Compound; Symmetry; Method; Remark; Result
orthorhombic In5NP3As; Imm2, no. 44; PBEsol; -; bulk modulus B 72 GPa
SrMn2Sb2; P-3m1; HSE06; "not the ground state; doubtful: it relaxed to a cell whose proportions differ from the given one's by over 8%"; lowest ω_opt(Γ) (< 0 if imaginary) 64.25 cm⁻¹